First-principles data

Q: What does r²SCAN+rVV10 give for GeTa2Te6 [P-1]?
A: The mass density is 7.60 g/cm^3, the formation energy ΔEcp relative to the most competing phases is 49 meV/atom, the cohesive energy per atom is 4.26 eV per atom and the DOS at the Fermi level is 0.08 per eV per atom.

Q: What does r2SCAN meta-GGA give for Zn2Cu3O5 [I4/mmm]?
A: The V/N is 9.9 Å3/atom.